Mg3Hg(SO4)4 (100) (P-4m2)
functional: r²SCAN
surface energy: 0.26 J/m2